Computed values

AgInOS (space group P21/c), on the lattice of AgGaOS; DFT-HSE06; reflectance (589 nm): 23.25 %; 589 nm refractive index: 2.822; extinction coefficient κ (λ = 589 nm): 0.315; 193 nm refractive index: 2.046; extinction coefficient κ (λ = 193 nm): 1.687
Sc3GaO (space group C2/c); DFT-HSE06; formation energy from the elements: -1.52 eV per atom
VW2 (space group I4/mmm); DFT-r2SCAN; mass per unit volume: 15.47 g/cm³; average nearest-neighbor distance: 2.679 Å; unit cell dimension a: 3.109 Å; unit-cell edge length c: 9.298 Å; average W-site bond length (14 nearest neighbors): 2.870 Å
Cd5Mg2Te7 (space group R3m); mTASK; electron effective mass: 0.17 m0
SnGeS3 (space group P-31m); rMS-RPBEl; density of states within about 0.2 eV of the Fermi energy: 0.442 states/eV per atom
TaCu2Al5 (space group I4/mmm), 6 GPa; HISS+SOC; density of states within about 0.2 eV of the Fermi energy: 0.241 states/eV per atom
SnV2Te3Se3 (space group P3m1); rev-vdW-DF2; mass per unit volume: 6.258 g/cm³; average nearest-neighbor distance: 2.663 Å; unit cell dimension a: 3.645 Å; unit-cell edge length c: 19.38 Å; average V-site bond length (6 nearest neighbors): 2.627 Å
ε-tantalum mononitride (space group P-62m), uniaxially strained by +3% along [1-100]; DFT-HSE06; calculated band gap: 0.00 eV; vs experimental value: unstrained TaN (ε, hexagonal, P-62m): band gap 0 eV (a metal, no gap)
Hf4WIn3 (space group P4/mmm); MACE-MPA-0 (machine-learned potential); formation energy from the elements: -0.12 eV per atom
C2N4O4S3 (space group C2/c), -3% biaxial strain in the (001) plane; rVV10; electron effective mass: 2.48 m0
Ag2SnGeSi2P6 (space group P1), P1 order with 57% unlike pairs; DFT-HSE06; calculated band gap: 0.43 eV
Co2CuAl4 (space group R-3m); DFT-PBEsol (remark: without LO-TO splitting); highest-frequency Γ mode without LO–TO splitting: 379 cm^-1